compound, space group, case, functional, result
KNbS₂, "P6̄m2, No. 187", -, MGGAC, direction-averaged hole mass mh (harmonic mean) 0.576 m_0
VRh₃, "Pm3̄m, No. 221", -0.75% uniaxial strain along [111], PBEsol+DMFT, largest long-lived d-shell local moment in the paramagnetic state 0.108 μB; maximum instantaneous local moment of a d shell 1.853 μB; mass enhancement m*/m 1.197